Crystal & System & Theory & Remark & Result \\
\hline
monoclinic HfO₂(1̄11) fluorinated to 18.3 F atoms/nm² & O atom (bonded to C, and to Hf of the surface) of intact adsorbed acetylacetone (enol), surface concentration Γ = 0.76 nm⁻² & r²SCAN ΔSCF on r²SCAN+rVV10 geometries & its lab check passed, but had no case like this; the surface is metastable, as it has a lower form; a bond of the surface opens & E_B(O 1s) (adsorbate-free surface E_vac = 0, calibrated to one experimental line) 539.66 eV; XPS chemical shift of O 1s from the substrate component 1.82 eV; initial-state contribution to the O 1s core-level shift relative to the substrate peak 1.05 eV; final-state term of ΔE_B(O 1s) relative to the substrate peak 0.77 eV \\
Y₂O₃(111) (bixbyite, fluorinated, bridging F at 3.1 nm⁻²) & surface O atom (bonded to 4 Y; 1.8 Å below the surface's top heavy atom; one of 12 alike) & r²SCAN ΔSCF on r²SCAN+rVV10 geometries & its lab check passed, but had no case like this & O 1s photoelectron peak position on a vacuum-referenced binding-energy scale calibrated with one experimental line 533.85 eV; XPS chemical shift of O 1s from the substrate component -0.12 eV; initial-state contribution to the O 1s core-level shift relative to the substrate peak -0.19 eV; final-state term of ΔE_B(O 1s) relative to the substrate peak 0.07 eV \\
clean α-Al₂O₃(0001) & surface O atom (bonded to 5 Al; 2.2 Å below the adsorbate-free surface's top heavy atom; one of 2 alike) beside reacted SiH2 (split into Si (on O) and 2 × H (on Al)), surface concentration Γ = 0.73 nm⁻² & HSE06 ΔSCF on r²SCAN+rVV10 geometries & its lab check passed, but had no case like this; other products may be lower & E_B(O 1s) (adsorbate-free surface E_vac = 0, calibrated to one experimental line) 535.61 eV; XPS chemical shift of O 1s from the substrate component 0.37 eV \\
SiO₂ (amorphous, 4.1 surface OH per nm²) & O atom (in C4H11O3Si; bonded to H and Si; donating an H bond to O) of the adsorbed product of the step O-Si(OEt)3* + H2O → O-Si(OH)(OEt)2* + EtOH (earlier: Si(OEt)4 binds at O-H and loses OEt as EtOH), surface concentration Γ = 0.69 nm⁻² & HSE06 ΔSCF on r²SCAN+rVV10 geometries & its lab check passed, but had no case like this; one small patch, and a learned potential made the glass; the surface is metastable, as it has a lower form; the product may have lower forms & E_B(O 1s) (adsorbate-free surface E_vac = 0, calibrated to one experimental line) 537.96 eV; XPS chemical shift of O 1s from the substrate component -0.21 eV \\
InGaZnO₄ (amorphous, 6.9 surface OH per nm²) & surface O atom (bonded to H and Ga, and to W of the adsorbate; donating an H bond to O; 1.4 Å below the adsorbate-free surface's top heavy atom) beside the adsorbed product of the step O-H* + WF6 → O-WF5* + HF, surface concentration Γ = 0.86 nm⁻² & r²SCAN ΔSCF on r²SCAN+rVV10 geometries & its lab check passed, but had no case like this; one small patch, and a learned potential made the glass; the surface is metastable, as it has a lower form; the product may have lower forms & E_B(O 1s) (adsorbate-free surface E_vac = 0, calibrated to one experimental line) 537.15 eV; XPS chemical shift of O 1s from the substrate component 2.60 eV; initial-state contribution to the O 1s core-level shift relative to the substrate peak 1.48 eV; final-state term of ΔE_B(O 1s) relative to the substrate peak 1.12 eV \\
bare Ge(100), with buckled dimers (p(2×2)) & O atom (in O2; bonded to O, and to Ge of the surface; one of 2 alike) of reacted O3 (split into O (on Ge) and O2 (on Ge)), coverage 0.78 per nm² & HSE06 ΔSCF on r²SCAN+rVV10 geometries & other products may be lower; less sure, as electrons probably drifted into a level that the hole pulls down & E_B(O 1s) (adsorbate-free surface E_vac = 0, calibrated to one experimental line) 536.11 eV \\
Ir(111)-(2×2) with 0.25 ML of O in fcc sites & surface O atom (bonded to Ir, and to W of the adsorbate; 0.8 Å above the adsorbate-free surface's top heavy atom) beside intact adsorbed WF6, surface concentration Γ = 0.98 nm⁻² & r²SCAN ΔSCF on r²SCAN+rVV10 geometries & its lab check passed, but had no case like this; partly dissociated, with a bond stretched by over 18%; a bond of the surface opens & binding energy of the O 1s photoemission line (zero at the Fermi level, calibrated using one measured line) 530.19 eV \\
ZrO₂ (amorphous) contacted on both sides by TiN(001) & O atom (bonded to 2 Zr at 1.99 to 2.16 Å and 1 Ti at 2.03 Å; 2.0 Å into the amorphous ZrO2 from the electrode's outer plane) in a stack & PBEsol ΔSCF on r²SCAN geometries & atoms' shifts narrowly missed their lab check; one small model of the interface; the stack has a lower, rebuilt form; the oxide's binding energies are probably too high & oxygen 1s photoelectron binding energy E_b below the Fermi level, calibrated to one experimental reference line 530.51 eV \\
bare NiSi(010), in the setting Pnma, whose b is the shortest axis & O atom (in C2F3O; bonded to C, and to Si of the surface) of reacted CF3COOH (split into OH (on Si) and C2F3O (on Ni and Si)), coverage 0.89 per nm² & r²SCAN ΔSCF on r²SCAN+rVV10 geometries & its lab check passed, but had no case like this; the thin slab distorts; the surface is metastable, as it has a lower form; other products may be lower & binding energy of the O 1s photoemission line (zero at the Fermi level, calibrated using one measured line) 531.30 eV \\
Si₃N₄(0001) (β phase, NH₂: 6.0 nm⁻², NH: 6.0 nm⁻²) & O atom (in C3H9HfO3; bonded to C and Hf; one of 3 alike) of the adsorbed product of the step N-H* + Hf(OMe)4 → N-Hf(OMe)3* + MeOH, surface concentration Γ = 0.67 nm⁻² & r²SCAN ΔSCF on r²SCAN+rVV10 geometries & its lab check passed, but had no case like this; the product may have lower forms & E_B(O 1s) (adsorbate-free surface E_vac = 0, calibrated to one experimental line) 534.45 eV \\
amorphous SiO₂ film with TiN(001) top and bottom electrodes and 1.7 × 10¹⁴ cm⁻² of extra oxygen & mean line of the regular O atoms 3 to 5.5 Å from the metal in the amorphous SiO2 in a stack & LAK ΔSCF on r²SCAN geometries & one small model of the interface; the oxide's binding energies are probably too high & oxygen 1s photoelectron binding energy E_b below the Fermi level, calibrated to one experimental reference line 532.86 eV \\
Mo(110), with half a layer of O in threefold hollows (2×1) & surface O atom (bonded to 3 Mo, and to Si of the adsorbate; 0.3 Å above the adsorbate-free surface's top heavy atom) beside reacted SiH2Cl2 (split into ClH2Si (on O) and Cl (on Mo)), coverage 0.89 per nm² & r²SCAN ΔSCF on r²SCAN+rVV10 geometries & its lab check passed, but had no case like this; other products may be lower & binding energy of the O 1s photoemission line (zero at the Fermi level, calibrated using one measured line) 531.82 eV \\